Computed values

r2SCAN on HSE06 geometries predicts that a F–Ga defect pair (F_O–Ga_Hf) in ordered Hf0.5Zr0.5O2 (Pc) (polar orthorhombic phase, Hf and Zr in alternate (001) planes, charge +1, spin 1/2, on the O site with 2 Hf and 1 Zr at a mean 2.11 Å, about C1 symmetry, nucleus: O with 2 Hf at 2.01 to 2.21 Å and 1 Zr at 2.16 Å, 2.68 Å from the atom with the most spin) (remark: a lower, rearranged state exists; in a test radical the isotropic part was over 25% off the all-electron value) has an isotropic hyperfine parameter a for ¹⁷O of -10.8 MHz and an anisotropic ¹⁷O hyperfine coupling constant b (A∥ = a + 2b) of -11.3 MHz.
r2SCAN on HSE06 geometries predicts that Bi at the Hf position (Bi_Hf) in m-hafnia (charge 0, spin 1/2, about C1 symmetry, nucleus: O with 3 Hf at 2.11 to 2.24 Å and 1 Bi at 2.33 Å, 2.33 Å from the atom with the most spin) (remark: this charge is never the stable one; in a test radical the isotropic part was over 25% off the all-electron value) has an isotropic hyperfine parameter a for ¹⁷O of -31.2 MHz and an anisotropic ¹⁷O hyperfine coupling constant b (A∥ = a + 2b) of -10.5 MHz.
DD-PBE0 on HSE06 geometries gives Rh on Ga's site in β-Ga2O3 (C2/m) (charge +2, spin 1, on the Ga site with 6 O at a mean 2.00 Å, about Cs symmetry, nucleus: O with 1 Rh at 1.91 Å and 2 Ga at 1.91 to 2.05 Å, 1.91 Å from the atom with the most spin, mean of 2 alike) an isotropic hyperfine parameter a for ¹⁷O of -14.0 MHz, an anisotropic ¹⁷O hyperfine coupling constant b (A∥ = a + 2b) of -21.3 MHz, a ¹⁷O quadrupole coupling constant of -4.13 MHz and a ∫(ρ↑ − ρ↓) dV over the atom's Voronoi cell of 0.248 electrons.
HSE06 gives a Nb–Zn defect pair (Nb_Sn–Zn_Sn) in rutile stannic oxide (charge +1, spin 1, about C1 symmetry, nucleus: O with 2 Sn at 2.15 to 2.17 Å and 1 Zn at 2.32 Å, with the most spin) an isotropic hyperfine parameter a for ¹⁷O of -25.1 MHz, an anisotropic ¹⁷O hyperfine coupling constant b (A∥ = a + 2b) of -67.2 MHz, a ¹⁷O quadrupole coupling constant of -14.2 MHz, an asymmetry parameter η of 0.35, a ∫(ρ↑ − ρ↓) dV over the atom's Voronoi cell of 0.932 electrons and an integrated s spin density inside the atomic PAW sphere of 0.013 electrons.
r2SCAN on HSE06 geometries gives Ir at the Al position (Ir_Al) in alpha-aluminum oxide (charge +1, spin 1/2, about C3 symmetry, nucleus: O with 3 Al at 1.88 to 2.07 Å and 1 Ir at 1.99 Å, 1.99 Å from the atom with the most spin, mean of 3 alike) (remark: in a test radical the isotropic part was over 25% off the all-electron value) an isotropic hyperfine parameter a for ¹⁷O of -4.76 MHz and an anisotropic ¹⁷O hyperfine coupling constant b (A∥ = a + 2b) of -6.03 MHz.
DD-PBE0 on HSE06 geometries gives Tc on Si's site in alpha-quartz SiO2 (P3221) (charge 0, spin 1/2, about C2 symmetry, nucleus: O with 2 Si at 1.61 to 1.62 Å, 3.44 Å from the atom with the most spin, mean of 2 alike) (remark: the ground state is unsure) an isotropic hyperfine parameter a for ¹⁷O of -0.05 MHz, an anisotropic ¹⁷O hyperfine coupling constant b (A∥ = a + 2b) of -0.23 MHz, a ¹⁷O quadrupole coupling constant of -5.42 MHz and a ∫(ρ↑ − ρ↓) dV over the atom's Voronoi cell of 0.000 electrons.
DD-PBE0 on HSE06 geometries gives Cr at the Zr position (Cr_Zr) in m-zirconium dioxide (charge -1, spin 3/2, about C1 symmetry, nucleus: O with 1 Cr at 2.09 Å and 3 Zr at 2.15 to 2.26 Å, 2.09 Å from the atom with the most spin) an isotropic hyperfine parameter a for ¹⁷O of 2.16 MHz, an anisotropic ¹⁷O hyperfine coupling constant b (A∥ = a + 2b) of 0.80 MHz, a ¹⁷O quadrupole coupling constant of -1.87 MHz and a ∫(ρ↑ − ρ↓) dV over the atom's Voronoi cell of 0.007 electrons.
DD-PBE0 on HSE06 geometries predicts that a Li–O defect pair (Li_Ga–O_N) in wurtzite gallium(III) nitride (charge +1, spin 1, about C1 symmetry, nucleus: O with 1 Li at 1.91 Å and 3 Ga at 1.95 to 1.98 Å, part of the defect, 3.45 Å from the atom with the most spin) has an isotropic hyperfine parameter a for ¹⁷O of 0.03 MHz, an anisotropic ¹⁷O hyperfine coupling constant b (A∥ = a + 2b) of -0.44 MHz, a ¹⁷O quadrupole coupling constant of 4.05 MHz and a ∫(ρ↑ − ρ↓) dV over the atom's Voronoi cell of 0.006 electrons.
DD-PBE0 on HSE06 geometries predicts that Al on Ti's site next to interstitial H in rutile TiO2 (P42/mnm) (charge +1, spin 1/2, about C1 symmetry, nucleus: O with 2 Ti at 1.86 to 2.06 Å and 1 Al at 1.90 Å, 2.66 Å from the atom with the most spin) has an isotropic hyperfine parameter a for ¹⁷O of -5.86 MHz, an anisotropic ¹⁷O hyperfine coupling constant b (A∥ = a + 2b) of -6.32 MHz, a ¹⁷O quadrupole coupling constant of -1.92 MHz and a ∫(ρ↑ − ρ↓) dV over the atom's Voronoi cell of 0.036 electrons.
DD-PBE0 on HSE06 geometries predicts that a Hf–vacancy defect pair (Hf_Y–V_O) in bixbyite yttria (charge 0, spin 1/2, on the Y site with 6 O at a mean 2.28 Å, about C1 symmetry, nucleus: O with 4 Y at 2.22 to 2.29 Å, 4.28 Å from the atom with the most spin) has an isotropic hyperfine parameter a for ¹⁷O of -14.0 MHz, an anisotropic ¹⁷O hyperfine coupling constant b (A∥ = a + 2b) of -2.91 MHz, a ¹⁷O quadrupole coupling constant of -0.82 MHz and a ∫(ρ↑ − ρ↓) dV over the atom's Voronoi cell of 0.054 electrons.
PBEsol on HSE06 geometries predicts that a Hf–Si defect pair (Hf_Ge–Si_Ge) in hexagonal germania (charge +1, spin 1/2, about C1 symmetry, nucleus: O with 1 Si at 1.60 Å and 1 Ge at 1.76 Å, 2.53 Å from the atom with the most spin) (remark: HSE06, which gave the structure, may spread the hole too far) has an isotropic hyperfine parameter a for ¹⁷O of -3.41 MHz, an anisotropic ¹⁷O hyperfine coupling constant b (A∥ = a + 2b) of -19.8 MHz, a ¹⁷O quadrupole coupling constant of -6.00 MHz and a ∫(ρ↑ − ρ↓) dV over the atom's Voronoi cell of 0.126 electrons.
HSE06 gives an Y–H defect pair (Y_Hf–H_i) in hafnium orthosilicate (I41/amd) (charge -1, spin 1/2, about C1 symmetry, nucleus: O with 1 Si at 1.64 Å and 2 Hf at 2.12 to 2.28 Å, 2.02 Å from the atom with the most spin) (remark: this charge is never the stable one) an isotropic hyperfine parameter a for ¹⁷O of -37.3 MHz, an anisotropic ¹⁷O hyperfine coupling constant b (A∥ = a + 2b) of -13.6 MHz, a ¹⁷O quadrupole coupling constant of -2.73 MHz, an asymmetry parameter η of 0.70, a ∫(ρ↑ − ρ↓) dV over the atom's Voronoi cell of 0.075 electrons and an integrated s spin density inside the atomic PAW sphere of 0.005 electrons.
r2SCAN on HSE06 geometries predicts that Ni at the Mg position (Ni_Mg) in rock-salt magnesia (charge 0, spin 1, about Oh symmetry, nucleus: O with 5 Mg at 2.10 Å and 1 Ni at 2.11 Å, 2.11 Å from the atom with the most spin, mean of 6 alike) (remark: in a test radical the isotropic part was over 25% off the all-electron value) has an isotropic hyperfine parameter a for ¹⁷O of -19.9 MHz and an anisotropic ¹⁷O hyperfine coupling constant b (A∥ = a + 2b) of -5.51 MHz.
HSE06 predicts that a W–Zn defect pair (W_In–Zn_Ga) in IGZO (P2/m) (Ga and Zn ordered in rows, charge +1, spin 1/2, on the In site with 6 O at a mean 2.19 Å, about C1 symmetry, nucleus: O with 1 W at 1.99 Å, 1 Zn at 2.07 Å and 2 In at 2.23 Å, 1.99 Å from the atom with the most spin) has an isotropic hyperfine parameter a for ¹⁷O of -1.99 MHz, an anisotropic ¹⁷O hyperfine coupling constant b (A∥ = a + 2b) of -6.06 MHz, a ¹⁷O quadrupole coupling constant of 1.27 MHz, an asymmetry parameter η of 0.48, a ∫(ρ↑ − ρ↓) dV over the atom's Voronoi cell of 0.046 electrons and a p-orbital spin population in the atom's PAW sphere of 0.014 electrons.
DD-PBE0 on HSE06 geometries predicts that a Ge–O defect pair (Ge_Al–O_N) in wurtzite aluminum nitride (P63mc) (charge +1, spin 1/2, about Cs symmetry, nucleus: O with 3 Al at 1.83 to 1.84 Å, part of the defect, 2.48 Å from the atom with the most spin) (remark: this charge is never the stable one) has an isotropic hyperfine parameter a for ¹⁷O of -152 MHz, an anisotropic ¹⁷O hyperfine coupling constant b (A∥ = a + 2b) of -23.3 MHz, a ¹⁷O quadrupole coupling constant of 2.49 MHz and a ∫(ρ↑ − ρ↓) dV over the atom's Voronoi cell of 0.165 electrons.
HSE06 predicts that Cu on Zn's site next to S on O's site in wurtzite ZnO (P63mc) (charge +2, spin 1/2, about C1 symmetry, nucleus: O with 4 Zn at 1.97 to 2.00 Å, 2.87 Å from the atom with the most spin) has an isotropic hyperfine parameter a for ¹⁷O of -1.98 MHz, an anisotropic ¹⁷O hyperfine coupling constant b (A∥ = a + 2b) of -1.60 MHz, a ¹⁷O quadrupole coupling constant of -0.64 MHz, an asymmetry parameter η of 0.24, a ∫(ρ↑ − ρ↓) dV over the atom's Voronoi cell of 0.007 electrons and a p-orbital spin population in the atom's PAW sphere of 0.007 electrons.
r2SCAN on HSE06 geometries predicts that an Al–Y defect pair (Al_La–Y_La) in A-lanthana (charge +1, spin 1/2, about C1 symmetry, nucleus: O with 1 Y at 2.30 Å, 3 La at 2.41 to 2.50 Å and 1 O at 2.47 Å, 2.47 Å from the atom with the most spin) (remark: a lower, rearranged state exists; in a test radical the isotropic part was over 25% off the all-electron value) has an isotropic hyperfine parameter a for ¹⁷O of -45.8 MHz and an anisotropic ¹⁷O hyperfine coupling constant b (A∥ = a + 2b) of -37.4 MHz.
DD-PBE0 on HSE06 geometries predicts that Hg at the Ti position (Hg_Ti) in tetragonal STO (charge -1, spin 1/2, about C1 symmetry, nucleus: O with 1 Ti at 1.78 Å, 1 Hg at 2.24 Å and 3 Sr at 2.47 to 2.99 Å, 2.24 Å from the atom with the most spin) (remark: this charge is never the stable one; some of the distortion may be the host's own) has an isotropic hyperfine parameter a for ¹⁷O of 8.59 MHz, an anisotropic ¹⁷O hyperfine coupling constant b (A∥ = a + 2b) of 0.42 MHz, a ¹⁷O quadrupole coupling constant of -1.44 MHz and a ∫(ρ↑ − ρ↓) dV over the atom's Voronoi cell of -0.007 electrons.